Calculated properties

| crystal | symmetry | system | functional | remark | result |
|---|---|---|---|---|---|
| VCrPd$_6$ | P4/mmm | - | HSE06 hybrid DFT | - | density of states within about 0.4 eV of the Fermi energy 0.515 states/eV per atom; spin polarization near E$_F$ 20.77 %; highest spin magnetic moment among all atomic sites 3.584 μ_B |
| K2TaRuO6 | Fm-3m | Nb substituting for Ta, 1 in 4 | DFT (PBEsol) | not the ground state; doubtful | density of states within about 0.4 eV of the Fermi energy 0.409 states/eV per atom; spin polarization near E$_F$ 14.76 %; total magnetic moment per cell 5.252 μ_B; highest spin magnetic moment among all atomic sites 0.818 μ_B |
| CaRh$_2$O$_6$ | P$\bar{3}$1m | - | HSE06 hybrid DFT | - | density of states within about 0.4 eV of the Fermi energy 0.260 states/eV per atom; spin polarization near E$_F$ -100 %; highest spin magnetic moment among all atomic sites 0.851 μ_B |
| ScInMnSe$_3$ | Cmcm | Pb incorporated on the In sublattice (PbIn), substituted fraction x = 1/6 | DFT (PBEsol) | not the ground state | density of states within about 0.4 eV of the Fermi energy 0.331 states/eV per atom; spin polarization near E$_F$ -42.42 %; total magnetic moment per cell 27.59 μ_B; highest spin magnetic moment among all atomic sites 3.827 μ_B |
| Zr$_4$RhCu$_3$ | R$\bar{3}$m | Au incorporated on the Rh sublattice (AuRh), substituted fraction x = 1/4 | HSE06 hybrid DFT | - | density of states within about 0.4 eV of the Fermi energy 0.700 states/eV per atom |
| Sr$_2$CaPt$_6$PdB$_2$ | C2/m | Cu incorporated on the Pt sublattice (CuPt), substituted fraction x = 1/18 | HSEsol | - | density of states within about 0.4 eV of the Fermi energy 0.197 states/eV per atom |
| Mg$_2$TiRh$_4$In | P4/mmm | - | HSE03 | - | density of states within about 0.4 eV of the Fermi energy 0.223 states/eV per atom |
| Mg$_3$Ir$_2$CuIn$_3$ | P$\bar{6}$2m | Li incorporated on the Mg sublattice (LiMg), substituted fraction x = 1/9 | r2SCAN meta-GGA | - | density of states within about 0.4 eV of the Fermi energy 0.371 states/eV per atom |